formula  symmetry  theory  result
rock-salt stannous selenide  Fm-3m  r2SCAN+rVV10  sunlight absorbed by an opaque piece 41 %; daylight through a 10 nm film 9 %; mean interband ε2 from 800 to 2500 nm 23
NbCoGa  P-62m  r²SCAN  sunlight absorbed by an opaque piece 42 %; daylight through a 10 nm film 13 %; width of hyperbolic range 0.00 eV; mean interband ε2 from 800 to 2500 nm 26
Ca5GeSi2  I4/mcm  r²SCAN  sunlight absorbed by an opaque piece 57 %; daylight through a 10 nm film 22 %; width of hyperbolic range 0.00 eV; mean interband ε2 from 800 to 2500 nm 6.3
Ba2CuIO6  I4/mmm  r²SCAN  sunlight absorbed by an opaque piece 80 %; daylight through a 10 nm film 68 %; width of hyperbolic range 0.00 eV; mean interband ε2 from 800 to 2500 nm 4.3
Sr2Gd2Ge2O  I4/mmm  r²SCAN  sunlight absorbed by an opaque piece 60 %; daylight through a 10 nm film 36 %; width of hyperbolic range 0.00 eV; mean interband ε2 from 800 to 2500 nm 8.5
Cs2Bi3  Fmmm  r2SCAN+rVV10  sunlight absorbed by an opaque piece 65 %; daylight through a 10 nm film 53 %; width of hyperbolic range 0.00 eV; mean interband ε2 from 800 to 2500 nm 11
La2GeS  R-3m  r2SCAN+rVV10  sunlight absorbed by an opaque piece 63 %; daylight through a 10 nm film 50 %; width of hyperbolic range 0.00 eV; mean interband ε2 from 800 to 2500 nm 15
SnTeSe3  P63mc  r2SCAN+rVV10  sunlight absorbed by an opaque piece 44 %; daylight through a 10 nm film 16 %; width of hyperbolic range 0.00 eV; mean interband ε2 from 800 to 2500 nm 27
HfCo3B  Pm-3m  r²SCAN  sunlight absorbed by an opaque piece 48 %; daylight through a 10 nm film 20 %; mean interband ε2 from 800 to 2500 nm 31
La3SbP2  Immm  r2SCAN+rVV10  sunlight absorbed by an opaque piece 64 %; daylight through a 10 nm film 45 %; width of hyperbolic range 0.00 eV; mean interband ε2 from 800 to 2500 nm 9.8
NiZrSnS3  Cmcm  r2SCAN+rVV10  sunlight absorbed by an opaque piece 58 %; daylight through a 10 nm film 27 %; width of hyperbolic range 0.00 eV; mean interband ε2 from 800 to 2500 nm 3.8
SrCaSi  P-62m  r²SCAN  sunlight absorbed by an opaque piece 56 %; daylight through a 10 nm film 24 %; width of hyperbolic range 0.00 eV; mean interband ε2 from 800 to 2500 nm 4.6
TiCoRuGa  F-43m  r²SCAN  sunlight absorbed by an opaque piece 45 %; daylight through a 10 nm film 19 %; mean interband ε2 from 800 to 2500 nm 24
ScPdP  P21/m  r²SCAN  sunlight absorbed by an opaque piece 54 %; daylight through a 10 nm film 21 %; width of hyperbolic range 0.00 eV; mean interband ε2 from 800 to 2500 nm 15
LaIrC2  Cc  r²SCAN  sunlight absorbed by an opaque piece 58 %; daylight through a 10 nm film 30 %; width of hyperbolic range 0.00 eV; mean interband ε2 from 800 to 2500 nm 7.5
Sc4SnGe2  I-42d  r²SCAN  sunlight absorbed by an opaque piece 48 %; daylight through a 10 nm film 27 %; width of hyperbolic range 0.00 eV; mean interband ε2 from 800 to 2500 nm 30
SrAgP  P-6m2  r²SCAN  sunlight absorbed by an opaque piece 66 %; daylight through a 10 nm film 34 %; width of hyperbolic range 0.00 eV; mean interband ε2 from 800 to 2500 nm 1.6
Li2CaSn  Fm-3m  r²SCAN  sunlight absorbed by an opaque piece 58 %; daylight through a 10 nm film 27 %; mean interband ε2 from 800 to 2500 nm 8.0
TiNbMoAl  F-43m  r²SCAN  sunlight absorbed by an opaque piece 40 %; daylight through a 10 nm film 18 %; mean interband ε2 from 800 to 2500 nm 55
Hg2TeS  R3m  r2SCAN+rVV10  sunlight absorbed by an opaque piece 68 %; daylight through a 10 nm film 42 %; width of hyperbolic range 0.00 eV; mean interband ε2 from 800 to 2500 nm 3.6
SrRu2Ge2  Fddd  r²SCAN  sunlight absorbed by an opaque piece 53 %; daylight through a 10 nm film 31 %; width of hyperbolic range 0.00 eV; mean interband ε2 from 800 to 2500 nm 23
BaAgF4  Cmcm  r²SCAN  sunlight absorbed by an opaque piece 51 %; daylight through a 10 nm film 97 %; width of hyperbolic range 0.58 eV; mean interband ε2 from 800 to 2500 nm 8.1